{"compound": "Sn2Te3 (0 0 1)", "space_group": "#62", "method": "r2SCAN", "ionization energy [eV]": 5.1}
{"compound": "BaTi6O13", "space_group": "#12", "method": "r²SCANh", "remark": "without LO-TO splitting", "maximum zone-center phonon frequency (no LO-TO splitting) [cm-1]": 995}
{"compound": "DyWB4", "space_group": "#55", "method": "r2SCAN", "ΔEf [eV atom⁻¹]": -0.7}
{"compound": "DyNiIn", "space_group": "#189", "system": "element: Ni", "method": "r²SCAN, harmonic", "lowest zone-center optical phonon frequency from r2SCAN (imaginary modes shown as negative) [cm-1]": 75, "highest zone-centre mode frequency from r²SCAN, neglecting LO–TO splitting [cm-1]": 200, "minimum r2SCAN phonon frequency at cell-doubling zone-boundary points (negative if imaginary) [cm-1]": 45, "softest unstable phonon frequency calculated with the r2SCAN functional (negative, or 0 if there is none) [cm-1]": 0, "highest frequency in the r²SCAN phonon dispersion [cm-1]": 214, "phonon DOS centroid (r2SCAN) [cm-1]": 117}
{"compound": "Mg2Si2AsP3", "space_group": "#5", "method": "r²SCANh", "computed band-gap energy [eV]": 2.0}
{"compound": "NiGeTeO6", "space_group": "P42nm", "system": "(110) surface", "method": "r²SCAN+U", "surface energy per unit area [J/m²]": 1.3}
{"compound": "Al4SiC4", "space_group": "#186", "method": "strained cells' stresses (r²SCAN+rVV10)", "longitudinal modulus used as AMSET input [GPa]": 362}
{"compound": "HfTi2Sb", "space_group": "#131", "method": "r2SCAN", "atomic volume [Å3/atom]": 19}